FeCu2In4 (space group #139)
functional: GGA-PBEsol
remark: not the ground state
lowest optical phonon at the zone centre (negative if imaginary): 49.50 cm⁻¹

BaAg2PtSi (space group I4mm)
functional: PET-OMAD-S (machine-learned potential)
bulk modulus: 80 GPa

Ga4AlP2N2Sb (space group Imm2)
functional: PET-MAD-S 1.6 (machine-learned potential)
shear modulus (Hill average): 56.20 GPa
Young's modulus (Hill average): 141.6 GPa
highest zone-centre vibration of the computed cell: 638.0 cm⁻¹
Poisson's ratio (Hill average): 0.260
longitudinal speed of sound in a polycrystal: 5.898 km/s
transverse speed of sound in a polycrystal: 3.361 km/s

ScCuSe2 (space group #12)
functional: r²SCAN
lattice constant a: 14.29 Å
lattice constant b: 3.903 Å
lattice constant c: 6.725 Å
density: 5.312 g/cm³
mean distance to the nearest neighbour: 2.491 Å
β of the conventional cell: 117.4 °
measured: ScCuSe2 (trigonal, P-3): density = 5.39 g/cm³ (X-ray)

CsRb4Cl5 (space group #71)
functional: DFT-LDA
remark: doubtful: it includes the strain energy of another functional's geometry
energy of formation: -2.09 eV/atom

CsRbCaCl4 (space group #107), under biaxial strain of -2.4% in the (001) plane
functional: r²SCAN
static permittivity: 8.6

NaLuTe2 (space group #164)
functional: BEEF-vdW
remark: doubtful: the pseudopotential, basis or grid may have caused an error; without LO-TO splitting
top optical phonon: 146 cm-1

LaFClI (space group #160), under biaxial strain of +0.75% in the (0001) plane
functional: HSE06+D3
lowest optical phonon at the zone centre (negative if imaginary): 77.51 cm⁻¹

Cu2ZnGeSe4 (space group I-4)
functional: HLE17
hole mass (harmonic mean over directions): 0.279 m_e

oxygen difluoride (space group #141), at a pressure of 0.5 GPa
functional: PBEsol+D3
calculated smallest direct gap: 2.223 eV

HfTi5Mo2Ga4 (space group #12), under biaxial strain of +2.4% in the (001) plane
functional: PET-OMAD-S (machine-learned potential)
remark: without LO-TO splitting
top optical phonon: 288 cm-1

LiCo2Si (space group #225)
functional: GGA-PBEsol
lowest optical phonon at the zone centre (negative if imaginary): 259.3 cm⁻¹

Ba2LaZrO6 (space group #12)
functional: r²SCAN+SOC
volume: 16.8 Å³/atom

VRuBi (space group F-43m)
functional: M08-HX
calculated smallest direct gap: 3.973 eV

hexagonal yttrium disilicide, sheared by +1.2% between the [0001] and [1-100] axes
functional: DFT-LDA
calculated band gap: 0.00 eV
measured: unstrained YSi2 (phase not stated): band gap = 0 eV (metallic, no gap)

La2Pd2GeAs (space group #187), at a pressure of 1 GPa
functional: r²SCAN
volume: 22.6 Å³/atom

gallium tantalate (space group #65), +1% uniaxial deformation along [010]
functional: GGA-PBEsol
energy relative to the unstrained cell: 0.653 meV/atom
uniaxial stress, positive in tension: 2.162 GPa

LaEuPo2 (space group #123)
functional: GGA-PBEsol
bulk modulus: 46 GPa

CoMg (space group #221)
functional: r²SCAN
energy of formation: 0.40 eV/atom

In2Ga3P3As2 (space group #160), +1.5% biaxial strain in (11-20), no Poisson relaxation
functional: r²SCAN
calculated smallest direct gap: 0.339 eV

Cd4Hg2STe5 (space group #156), under biaxial strain of -2% in the (0001) plane
functional: GGA-PBEsol
energy relative to the unstrained cell: 6.169 meV/atom
mean in-plane stress, positive in tension: -1.535 GPa

TaNb3 (space group #63)
functional: r²SCAN+SOC
density of states within about 0.2 eV of the Fermi level: 1.430 states/eV per atom

BaAgZnAl2 (space group Imm2)
functional: GGA-PBEsol
longitudinal speed of sound in a polycrystal: 3.960 km/s
transverse speed of sound in a polycrystal: 2.008 km/s
elastic Debye temperature: 237.5 K

Zn2Y (space group #227)
functional: GGA-PBEsol
phonon-limited resistivity at 300 K: 40.1 μΩ cm